[r2SCAN+rVV10] Bi2IrO7 (space group Pc): largest site-resolved magnetic moment = 0.69 μB, saturation magnetisation μ_0M_s = 0.00 T, lowest energy among non-FM spin configurations, referenced to FM = -94 meV per magnetic atom
[r²SCAN] V4Ni2C (space group Fd-3m) (remark: the magnetic order is undecided): largest site-resolved magnetic moment = 0.66 μB, saturation magnetisation μ_0M_s = 0.00 T, Fermi-level spin polarization magnitude = 0.00 %, lowest energy among non-FM spin configurations, referenced to FM = -19 meV per magnetic atom
[r²SCAN] NaRuO3 (space group R-3): largest site-resolved magnetic moment = 1.40 μB, saturation magnetisation μ_0M_s = 0.00 T, lowest energy among non-FM spin configurations, referenced to FM = -207 meV per magnetic atom
[r²SCAN] CaMnTiN3 (space group C2/c): largest site-resolved magnetic moment = 2.95 μB, saturation magnetisation μ_0M_s = 0.00 T, lowest energy among non-FM spin configurations, referenced to FM = -170 meV per magnetic atom
[r²SCAN] MnHf3N3 (space group P4/nmm): largest site-resolved magnetic moment = 2.86 μB, saturation magnetisation μ_0M_s = 0.00 T, Fermi-level spin polarization magnitude = 0.00 %, lowest energy among non-FM spin configurations, referenced to FM = -11 meV per magnetic atom
[r²SCAN] Sc4N (space group R-3m) (remark: the magnetic order is undecided): largest site-resolved magnetic moment = 0.48 μB, saturation magnetisation μ_0M_s = 0.18 T, Fermi-level spin polarization magnitude = 7 %, lowest energy among non-FM spin configurations, referenced to FM = 0.0 meV per magnetic atom
[r²SCAN] KCoO2 (space group I-42d): largest site-resolved magnetic moment = 2.54 μB, saturation magnetisation μ_0M_s = 0.00 T, lowest energy among non-FM spin configurations, referenced to FM = -311 meV per magnetic atom
[r²SCAN] Fe3Ir4B (space group P63/mmc): largest site-resolved magnetic moment = 3.17 μB, saturation magnetisation μ_0M_s = 0.40 T, Fermi-level spin polarization magnitude = 14 %, lowest energy among non-FM spin configurations, referenced to FM = -86.6 meV per magnetic atom
[r²SCAN] Er2Mn2Fe15 (space group R-3m) (remark: 4f moments left out): largest site-resolved magnetic moment = 3.56 μB, saturation magnetisation μ_0M_s = 1.98 T, Fermi-level spin polarization magnitude = 64 %, lowest energy among non-FM spin configurations, referenced to FM = 46 meV per magnetic atom
[r²SCAN] Gd3In5O12 (space group P-3m1): largest site-resolved magnetic moment = 6.87 μB, saturation magnetisation μ_0M_s = 0.00 T, lowest energy among non-FM spin configurations, referenced to FM = -4 meV per magnetic atom
[r²SCAN] Ti4MnIn2Ga (space group P4/mmm): largest site-resolved magnetic moment = 3.43 μB, saturation magnetisation μ_0M_s = 0.00 T, Fermi-level spin polarization magnitude = 0.00 %, lowest energy among non-FM spin configurations, referenced to FM = -52.5 meV per magnetic atom
[r²SCAN] Fe8P (space group P63/mmc): largest site-resolved magnetic moment = 2.83 μB, saturation magnetisation μ_0M_s = 2.27 T, Fermi-level spin polarization magnitude = 36 %, lowest energy among non-FM spin configurations, referenced to FM = 31 meV per magnetic atom
[r2SCAN+U] Mn2WO4 (space group P21/c): largest site-resolved magnetic moment = 4.14 μB, saturation magnetisation μ_0M_s = 0.00 T, lowest energy among non-FM spin configurations, referenced to FM = -58.7 meV per magnetic atom
[GGA-PBEsol] Ti5Fe2C5Sb (space group P4/mmm): largest site-resolved magnetic moment = 1.02 μB, saturation magnetisation μ_0M_s = 0.00 T, Fermi-level spin polarization magnitude = 0.00 %, lowest energy among non-FM spin configurations, referenced to FM = -34 meV per magnetic atom
[r²SCAN] MgNiCr4S8 (space group I-4m2): largest site-resolved magnetic moment = 2.73 μB, saturation magnetisation μ_0M_s = 0.46 T, lowest energy among non-FM spin configurations, referenced to FM = -65 meV per magnetic atom
[r²SCAN] Nb3Fe3H (space group Fd-3m): largest site-resolved magnetic moment = 2.63 μB, saturation magnetisation μ_0M_s = 0.85 T, Fermi-level spin polarization magnitude = 19 %, lowest energy among non-FM spin configurations, referenced to FM = 153 meV per magnetic atom
[r²SCAN] Co10AlB3 (space group Fm-3m): largest site-resolved magnetic moment = 1.73 μB, saturation magnetisation μ_0M_s = 1.06 T, Fermi-level spin polarization magnitude = 68 %, lowest energy among non-FM spin configurations, referenced to FM = 65 meV per magnetic atom
[r2SCAN+U] PtAu2CrO6 (space group Cmmm): largest site-resolved magnetic moment = 1.22 μB, saturation magnetisation μ_0M_s = 0.06 T, Fermi-level spin polarization magnitude = 15 %, lowest energy among non-FM spin configurations, referenced to FM = 5 meV per magnetic atom
[r²SCAN] CoN (space group F-43m): largest site-resolved magnetic moment = 1.12 μB, saturation magnetisation μ_0M_s = 0.00 T, Fermi-level spin polarization magnitude = 0.00 %, lowest energy among non-FM spin configurations, referenced to FM = -37 meV per magnetic atom
[r2SCAN+U] NaCuNi3O8 (space group R-3m): largest site-resolved magnetic moment = 1.01 μB, saturation magnetisation μ_0M_s = 0.00 T, lowest energy among non-FM spin configurations, referenced to FM = -33 meV per magnetic atom
[r²SCAN] MoMnGe (space group Pnma): largest site-resolved magnetic moment = 3.28 μB, saturation magnetisation μ_0M_s = 0.00 T, Fermi-level spin polarization magnitude = 0.00 %, lowest energy among non-FM spin configurations, referenced to FM = -113 meV per magnetic atom
[r²SCAN] BaSr6Ta4V2O21 (space group C2): largest site-resolved magnetic moment = 0.72 μB, saturation magnetisation μ_0M_s = 0.00 T, lowest energy among non-FM spin configurations, referenced to FM = -6 meV per magnetic atom
[r2SCAN+U] TiTaO3 (space group P1): largest site-resolved magnetic moment = 0.73 μB, saturation magnetisation μ_0M_s = 0.00 T
[r2SCAN+rVV10] V3Se4S2 (space group P-6m2) (remark: the magnetic order is undecided): largest site-resolved magnetic moment = 1.01 μB, saturation magnetisation μ_0M_s = 0.00 T, Fermi-level spin polarization magnitude = 0.00 %, lowest energy among non-FM spin configurations, referenced to FM = -2 meV per magnetic atom